Calculated properties

Ag2MgSiS4 [Pc], carriers: electrons | HSE06 hybrid DFT | effective mass m* of electrons along the axis of smallest mass from the HSE06 hybrid functional: 0.24 m0 | HSE06 electron effective mass along the heaviest direction: 0.28 m0 | assured electron density-of-states effective mass (HSE06): 0.25 m0 | N_v*K* (electrons, HSE06): 1 | assured electron Fermi-surface complexity factor N_v*K* at the HSE06 level: 1 | minimum same-k energy spacing from the lowest conduction band to the next near the conduction band minimum in HSE06: 1.06 eV
CaCdO2 [P4/mmm], carriers: electrons | HSE06 hybrid DFT | effective mass m* of electrons along the axis of smallest mass from the HSE06 hybrid functional: 0.23 m0 | HSE06 electron effective mass along the heaviest direction: 0.23 m0 | assured electron density-of-states effective mass (HSE06): 0.23 m0 | N_v*K* (electrons, HSE06): 1 | assured electron Fermi-surface complexity factor N_v*K* at the HSE06 level: 1 | smallest HSE06 direct gap between the first and second conduction bands near the band edge (up to 5 eV): 3.96 eV
chalcopyrite BeSnAs2 [I-42d], carriers: electrons | HSE06 hybrid DFT | effective mass m* of electrons along the axis of smallest mass from the HSE06 hybrid functional: 0.23 m0 | HSE06 electron effective mass along the heaviest direction: 1.54 m0 | assured electron density-of-states effective mass (HSE06): 0.69 m0 | N_v*K* (electrons, HSE06): 3.2 | assured electron Fermi-surface complexity factor N_v*K* at the HSE06 level: 3.2 | minimum same-k energy spacing from the lowest conduction band to the next near the conduction band minimum in HSE06: 0.12 eV